Simulation summary

## monoclinic hafnia, Li-Ba pair (Li_{i}–Ba_{Hf}), charge 0, spin 1/2, about C1 symmetry, nucleus: Hf with 7 O at 2.02 to 2.22 Å, 2.17 Å from the atom with the most spin
PBEsol on HSE06 geometries results
remark: this charge is never the stable one; the isotropic part lacks core polarization
isotropic component of the ¹⁷⁷Hf hyperfine tensor: -9.67 MHz
¹⁷⁷Hf dipolar HFC A_dip (A∥ = A_iso + 2A_dip): -0.45 MHz

## β-gallium(III) oxide [C2/m, no. 12], Hf-Be pair (Hf_{Ga}–Be_{Ga}), charge +1, spin 1/2, on the Ga site with 4 O at a mean 1.84 Å and the Ga site with 6 O at a mean 2.00 Å, about C1 symmetry, nucleus: Hf with 6 O at 2.02 to 2.13 Å, part of the defect, 4.68 Å from the atom with the most spin
PBEsol on HSE06 geometries results
remark: the isotropic part lacks core polarization
isotropic component of the ¹⁷⁷Hf hyperfine tensor: 0.04 MHz
¹⁷⁷Hf dipolar HFC A_dip (A∥ = A_iso + 2A_dip): 0.03 MHz